Calculated properties

| Crystal | Space group | Case | Functional | Result |
|---|---|---|---|---|
| ordered TiSe₀.₅Te₁.₅ | - | sheet | PBE | mean distance to the nearest neighbour 2.681 Å; height between the outermost atoms 3.682 Å; lattice constant a 3.671 Å; lattice constant b 6.369 Å; mean distance from the Ti site to its 6 nearest neighbours 2.751 Å |
| CuBS2 | I-42d | +2.4% biaxial strain in the (001) plane, other dimensions held | PBEsol | mean distance to the nearest neighbour 2.046 Å; shortest distance from S to its first shell of neighbours 1.964 Å; longest distance from S to its first shell of neighbours 1.964 Å |
| Sn9Ge3O16 | C222 | on the lattice of Sn9Pb3O16 | r2SCAN | mean distance to the nearest neighbour 2.021 Å; mean distance from the Ge site to its 6 nearest neighbours 1.987 Å |
| Ga1 In1 O3 | P6₃/mmc, No. 194 | lattice parameters set to ScInO₃ values | PBE | mean distance to the nearest neighbour 2.088 Å; mean distance from the Ga site to its 5 nearest neighbours 2.031 Å |
| MgIn2HfO6 | P-3m1 | +2.25% uniaxial strain along [11-20], other dimensions held | r2SCAN | mean distance to the nearest neighbour 2.094 Å; shortest distance from Mg to its first shell of neighbours 2.231 Å; longest distance from Mg to its first shell of neighbours 2.286 Å |
| ordered In₀.₅Ga₁.₅O₃ | Cm, No. 8 | -3% strain along [001], no Poisson relaxation | PBE | mean distance to the nearest neighbour 1.918 Å; shortest distance from In to its first shell of neighbours 2.000 Å; longest distance from In to its first shell of neighbours 2.042 Å |
| Ge1 S2 Sb2 Te2 | R3m, No. 160 | +3% biaxial strain parallel to (0001), zero out-of-plane strain | rev-vdW-DF2 | mean distance to the nearest neighbour 2.870 Å; shortest distance from Te to its first shell of neighbours 2.991 Å; longest distance from Te to its first shell of neighbours 3.384 Å |
| ordered Mg₀.₂₅Zn₀.₇₅O | R3m, No. 160 | +3% strain along [11̄00], no Poisson relaxation | PBEsol | mean distance to the nearest neighbour 1.989 Å; shortest distance from Mg to its first shell of neighbours 1.984 Å; longest distance from Mg to its first shell of neighbours 1.995 Å |
| Cl2 H4 Mg1 O2 | C2/m, No. 12 | [001]–[010] shear strain: +3.38% | PBE | mean distance to the nearest neighbour 1.368 Å; shortest distance from Cl to its first shell of neighbours 2.182 Å; longest distance from Cl to its first shell of neighbours 2.233 Å |
| CuZnO2 | P3m1 | - | PBEsol | mean distance to the nearest neighbour 1.937 Å; lattice constant a 3.178 Å; lattice constant c 5.252 Å; mean distance from the Cu site to its 4 nearest neighbours 1.951 Å |
| Sr2BiNbO6 | I4/m | on the lattice of Ba2BiNbO6 | r2SCAN | mean distance to the nearest neighbour 2.179 Å; mean distance from the Sr site to its 8 nearest neighbours 2.849 Å |
| ordered ZnSn₀.₅Ge₀.₅O₃ | C2/m, No. 12 | +2% strain along [001], no Poisson relaxation | r2SCAN | mean distance to the nearest neighbour 1.920 Å; shortest distance from Ge to its first shell of neighbours 1.846 Å; longest distance from Ge to its first shell of neighbours 1.990 Å |
| O6 Sc1 Sn2 V1 | P4/mmm, No. 123 | lattice parameters set to ScPb₂VO₆ values | PBE | mean distance to the nearest neighbour 2.100 Å; mean distance from the Sn site to its 12 nearest neighbours 2.840 Å |
| TaSiC2 | P3m1 | +2.25% biaxial strain in the (0001) plane, other dimensions held | PBE | mean distance to the nearest neighbour 1.999 Å; shortest distance from Ta to its first shell of neighbours 2.052 Å; longest distance from Ta to its first shell of neighbours 2.195 Å |
| Ag3Cu3Sn2 | Pmm2 | +3% shear strain between [010] and [001] | PBE | mean distance to the nearest neighbour 2.788 Å; shortest distance from Sn to its first shell of neighbours 2.807 Å; longest distance from Sn to its first shell of neighbours 3.093 Å |
| Li4TeO5 | P-1 | -4.5% biaxial strain in the (010) plane, other dimensions held | PBEsol | mean distance to the nearest neighbour 1.924 Å; shortest distance from Li to its first shell of neighbours 1.925 Å; longest distance from Li to its first shell of neighbours 2.449 Å |
| ordered Sn₀.₅Si₀.₅O₂ | P2, No. 3 | +2% strain along [010], no Poisson relaxation | r2SCAN | mean distance to the nearest neighbour 1.713 Å; shortest distance from Si to its first shell of neighbours 1.620 Å; longest distance from Si to its first shell of neighbours 1.645 Å |
| Hf1 S1 Te1 | P6̄m2, No. 187 | lattice parameters set to ReSTe values | PBE+D3(BJ) | mean distance to the nearest neighbour 2.682 Å; mean distance from the Hf site to its 6 nearest neighbours 2.682 Å |
| B2 PdAl | Pm-3m | +1% biaxial strain in the (110) plane, other dimensions held | PBE | mean distance to the nearest neighbour 2.673 Å; shortest distance from Al to its first shell of neighbours 2.673 Å; longest distance from Al to its first shell of neighbours 2.691 Å |
| Cu3 Zn7 | C2, No. 5 | lattice parameters set to Au₇Cu₃ values | PBE | mean distance to the nearest neighbour 2.733 Å; mean distance from the Zn site to its 12 nearest neighbours 2.881 Å |
| Ag2 Ba1 S4 Sn1 | C2/m, No. 12 | lattice parameters set to Ag₂PbSnS₄ values | r2SCAN | mean distance to the nearest neighbour 2.670 Å; mean distance from the Ba site to its 6 nearest neighbours 2.987 Å |
| ordered Ga₀.₇₅Al₀.₂₅Sb | R3m, No. 160 | [0001]–[11̄00] shear strain: +3.38% | LDA | mean distance to the nearest neighbour 2.621 Å; shortest distance from Al to its first shell of neighbours 2.628 Å; longest distance from Al to its first shell of neighbours 2.655 Å |
| orthorhombic Ca₂Si | - | [100]–[010] shear strain: +1.8% | PBEsol | mean distance to the nearest neighbour 2.993 Å; shortest distance from Ca to its first shell of neighbours 2.947 Å; longest distance from Ca to its first shell of neighbours 3.235 Å |
| Fe4Co3Pd | P4/mmm | on the lattice of Fe4Co3Ni | PBE | mean distance to the nearest neighbour 2.425 Å; mean distance from the Pd site to its 8 nearest neighbours 2.542 Å |